First-principles data

With r2SCAN+D3(BJ), we obtain for a nanosheet of In$_{2}$SeTe in Cm, No. 8 (2 layers thick) a VBM depth below vacuum of 5.54 eV.